[HSE06] alpha-Al2O3 (R-3c), C on Al's site next to Cl on O's site (remark: a lower state of C_Al–Cl_O(+3) may be missing; C_Al–Cl_O can rearrange into a lower defect): binding energy (positive if they attract) (Fermi level at the valence band's top) = 0.61 eV
[r²SCAN] ordered Sn₀.₈₇₅Ge₀.₁₂₅O₂(110) (Immm), 4 O termination above 4 Sn, from the bulk band edges: ionization potential = 8.37 eV
[r²SCAN] Ti2AlC (R-3m), neutral Al vacancy, Al-rich: defect formation energy = 2.24 eV
[r2SCAN+rVV10 with HSE06 band edges] AcCl₃ (P6₃/m), Acᵢ defect: transition level above valence band (0/-1) = 6.24 eV, transition level below conduction band (0/-1) = 0.13 eV
[r2SCAN with HSE06 band edges] N₂O₃Zr₃ (Cm), V_{Zr} defect, Wyckoff position 2a at (0, 0, 0), chemical potentials most favourable to the defect: formation energy with Fermi level at valence band top (charge +2) = 5.07 eV, formation energy with Fermi level at valence band top (charge +1) = 5.93 eV, formation energy with Fermi level at valence band top (charge -1) = 10.32 eV, formation energy with Fermi level at valence band top (charge -3) = 13.15 eV, formation energy with Fermi level at valence band top (charge -4) = 14.54 eV
[r²SCAN] OZn, S_{O}–F_{O} complex: binding energy (positive if they attract) (F_O(+1) + S_O(0) → F_O–S_O(+1)) = 0.04 eV
[r²SCAN] Al₂Ge₂Sr₃ (Immm), dilute P solute (remark: it replaces Ge; with a chemical potential of -1.37 eV for the replaced atom): heat of solution from its element = -1.97 eV
[r2SCAN+rVV10] Cl₆Hg₂Pb (P1̄): energy of formation = -1.00 eV per atom